Calculations on Ag on Si's site in 3C-SiC [F-43m] (neutral, 3 unpaired electrons, 1e20 defects/cm³) with r²SCAN + T-matrix and Boltzmann transport (remark: this method missed its lab check; leaves out scattering by the defect's spin or reorientation) yield a mean phonon-defect scattering rate from the force-constant change alone (2 THz) of 0.12 ns⁻¹, a mean phonon-defect scattering rate from the force-constant change alone (3 THz) of 0.71 ns⁻¹, a mean phonon-defect scattering rate from the force-constant change alone (4 THz) of 3.0 ns⁻¹, a mean phonon-defect scattering rate from the force-constant change alone (6 THz) of 67 ns⁻¹, a mean phonon-defect scattering rate from the force-constant change alone (8 THz) of 120 ns⁻¹ and a mean phonon-defect scattering rate from the force-constant change alone (12 THz) of 83 ns⁻¹.